Formula  Symmetry  System  Theory  Remark  Result
lone Ir atom adsorbed on Au(111) with both in-plane lattice constants expanded by 1.5%  -  -  DFT (PBEsol)  the same calculation in r2SCAN+rVV10 missed its lab check on metal adatoms; functionals disagree on its spin  adsorption energy referenced to the isolated gas-phase atom (negative if bound) -4.486 eV
wurtzite BeO  P63mc  B on Be's site next to a vacancy of Be, in its lowest form at each charge  HSE06 hybrid DFT  not checked against measurements  lowest eigenvalue of the elastic dipole tensor in charge state +1, with the Fermi level at the VBM (positive for lattice expansion) -4.3 eV; second-largest principal value of the elastic dipole tensor Pij at q = +1 with the Fermi level at the valence band edge (positive sign for expansion) 0.0 eV; largest principal value of the elastic dipole tensor in charge state +1 with the Fermi level at the VBM (positive for lattice expansion) 4.1 eV
H-covered Ge(100)-(2×1) at 1 ML (one H per dimer atom)  -  reaction Ge-H* + GaMe3 → Ge-Me* + GaHMe2 (ligand's swap with surface hydrogen), 1.28 nm² cell  ωB97M-V//r2SCAN+rVV10  not checked against measurements  energy of adsorption before reaction, with negative values for bound states -0.56 eV; reaction energy from separated reactants to separated products 0.01 eV; product-complex energy relative to the separated reactants (products adsorbed, not yet desorbed) -0.52 eV; desorption energy of the gaseous product 0.53 eV
aqueous-phase F⁻ plus NH4⁺ step cleaving the Ge-Ge bond of GeH(GeH3)(OH)-GeH3 (cluster representation of germanium)  -  3 further explicit waters, etchant at 1 mol/L, its parts already together, direct path with no adduct  PBE0-D3(BJ)/SMD//B3LYP-D4  this method missed its lab check; ωB97M-V's barriers for Ge and SiGe are far above those from measured etch rates  largest free energy barrier at 25 °C measured from the reactants or any preceding minimum 128.8 kJ/mol; log10(k_Eyring/s⁻¹) per bond at 25 °C with 1 mol/L pre-associated etchant -9.8